r²SCAN run on Y5InSn2 (I4/mcm) (remark: metallic, and in good metals electrons carry most of the heat) finished: B/G = 1.51, longitudinal sound velocity = 4.35 km s⁻¹, shear wave velocity = 2.58 km s⁻¹, mean sound velocity vm = 2.86 km s⁻¹, θD = 277 K, minimum lattice thermal conductivity = 0.56 W/m·K
r²SCAN run on YZrPd6 (P4/mmm) (remark: metallic, and in good metals electrons carry most of the heat) finished: B/G = 2.12, longitudinal sound velocity = 5.02 km s⁻¹, shear wave velocity = 2.70 km s⁻¹, mean sound velocity vm = 3.01 km s⁻¹, θD = 352 K, minimum lattice thermal conductivity = 0.89 W/m·K
r²SCAN run on Hg3AsS4Cl (P63mc) finished: B/G = 1.96, longitudinal sound velocity = 2.76 km s⁻¹, shear wave velocity = 1.52 km s⁻¹, mean sound velocity vm = 1.69 km s⁻¹, θD = 172 K, minimum lattice thermal conductivity = 0.38 W/m·K
r²SCAN run on ordered Mg0.5Zn2.5Zr2 (P4/mmm) (remark: metallic, and in good metals electrons carry most of the heat) finished: B/G = 2.50, longitudinal sound velocity = 4.78 km s⁻¹, shear wave velocity = 2.44 km s⁻¹, mean sound velocity vm = 2.73 km s⁻¹, θD = 310 K, minimum lattice thermal conductivity = 0.78 W/m·K
r²SCAN run on Y3Rh7Cu2 (R-3m) (remark: metallic, and in good metals electrons carry most of the heat) finished: B/G = 2.95, longitudinal sound velocity = 5.15 km s⁻¹, shear wave velocity = 2.49 km s⁻¹, mean sound velocity vm = 2.80 km s⁻¹, θD = 326 K, minimum lattice thermal conductivity = 0.86 W/m·K
r²SCAN run on Nb3PSe3 (P63/m) (remark: metallic, and in good metals electrons carry most of the heat) finished: B/G = 1.52, longitudinal sound velocity = 5.09 km s⁻¹, shear wave velocity = 3.01 km s⁻¹, mean sound velocity vm = 3.34 km s⁻¹, θD = 359 K, minimum lattice thermal conductivity = 0.81 W/m·K
r²SCAN run on Ba5Er8Zn4O21 (I4/m) finished: B/G = 2.11, longitudinal sound velocity = 5.21 km s⁻¹, shear wave velocity = 2.81 km s⁻¹, mean sound velocity vm = 3.13 km s⁻¹, θD = 389 K, minimum lattice thermal conductivity = 1.0 W/m·K
r²SCAN+U+rVV10 run on molybdenum pentafluoride (Pbcm) finished: B/G = 1.62, longitudinal sound velocity = 2.78 km s⁻¹, shear wave velocity = 1.62 km s⁻¹, mean sound velocity vm = 1.80 km s⁻¹, θD = 219 K, minimum lattice thermal conductivity = 0.56 W/m·K
r²SCAN+rVV10 run on C12H8CoCuN8O4 (C2/c) finished: B/G = 2.06, longitudinal sound velocity = 4.39 km s⁻¹, shear wave velocity = 2.39 km s⁻¹, mean sound velocity vm = 2.66 km s⁻¹, θD = 342 K, minimum lattice thermal conductivity = 0.95 W/m·K
r²SCAN run on La2MgAg4In3 (P-4m2) (remark: metallic, and in good metals electrons carry most of the heat) finished: B/G = 4.79, longitudinal sound velocity = 3.40 km s⁻¹, shear wave velocity = 1.38 km s⁻¹, mean sound velocity vm = 1.56 km s⁻¹, θD = 160 K, minimum lattice thermal conductivity = 0.41 W/m·K
r²SCAN run on ZrCo2Ni4 (I4/mmm) (remark: metallic, and in good metals electrons carry most of the heat) finished: B/G = 2.51, longitudinal sound velocity = 5.86 km s⁻¹, shear wave velocity = 2.99 km s⁻¹, mean sound velocity vm = 3.35 km s⁻¹, θD = 434 K, minimum lattice thermal conductivity = 1.2 W/m·K
r²SCAN run on TiPt7 (I4/mmm) (remark: metallic, and in good metals electrons carry most of the heat) finished: B/G = 3.05, longitudinal sound velocity = 4.40 km s⁻¹, shear wave velocity = 2.10 km s⁻¹, mean sound velocity vm = 2.36 km s⁻¹, θD = 284 K, minimum lattice thermal conductivity = 0.78 W/m·K